Calculated properties

We ran MACE-MPA-0 (machine-learned potential) on Sn2Cr3Se8 (C2/m, no. 12) (remark: without LO-TO splitting) and found that its ω_max(Γ) is 229 1/cm.

When CaRh3Si2 (P6/mmm, no. 191) is calculated with PET-MAD-S 1.6 (machine-learned potential) (remark: without LO-TO splitting), the ω_max(Γ) is 424 1/cm.

We ran MACE-MPA-0 (machine-learned potential) on Cu2FeGaSe4 (I-42m, no. 121) (remark: without LO-TO splitting) and found that its ω_max(Γ) is 225 1/cm.

When C5H5NO3 (Pnma, no. 62) is calculated with rVV10 (remark: without LO-TO splitting), the ω_max(Γ) is 3132 1/cm.

We ran MACE-MPA-0 (machine-learned potential) on NbMnGa (I4mm, no. 107) (remark: without LO-TO splitting) and found that its ω_max(Γ) is 195 1/cm.

We ran PET-OMAD-S+D3(BJ) (machine-learned potential) on C10H16O5 (P1, no. 1) (under an applied pressure of 2 GPa) (remark: without LO-TO splitting) and found that its ω_max(Γ) is 3210 1/cm.

When SnSi6C7 (Imm2, no. 44) is calculated with PET-OMat-S (machine-learned potential) (remark: without LO-TO splitting), the ω_max(Γ) is 885 1/cm.

We ran PBEsol on Rh3GaGe2 (P6/mmm) (remark: without LO-TO splitting) and found that its ω_max(Γ) is 304 1/cm.

We ran PBEsol on Mg3AlN3 (P63/mmc, no. 194) (remark: without LO-TO splitting) and found that its ω_max(Γ) is 982 1/cm.

When Pb2LaNbO6 (C2/m, no. 12) is calculated with PBEsol (remark: without LO-TO splitting), the ω_max(Γ) is 735 1/cm.

We ran PET-OMat-S (machine-learned potential) on Na3BiAs6Se12 (P-3, no. 147) (remark: without LO-TO splitting) and found that its ω_max(Γ) is 269 1/cm.

When V2MoS8 (Cmm2, no. 35) is calculated with PET-OMAD-S (machine-learned potential) (remark: without LO-TO splitting), the ω_max(Γ) is 607 1/cm.

We ran PBEsol on Rb2TlPO4 (Imm2) (remark: without LO-TO splitting) and found that its ω_max(Γ) is 984 1/cm.

When Zr6RuSe (P-1, no. 2) is calculated with PBEsol (remark: without LO-TO splitting), the ω_max(Γ) is 319 1/cm.

We ran PET-MAD-S 1.6 (machine-learned potential) on BeMg4Te5 (I-4, no. 82) (remark: without LO-TO splitting) and found that its ω_max(Γ) is 397 1/cm.

When UBC (Cmcm, no. 63) (+2.4% biaxial strain in (001), no Poisson relaxation) is calculated with PBEsol (remark: without LO-TO splitting), the ω_max(Γ) is 912 1/cm.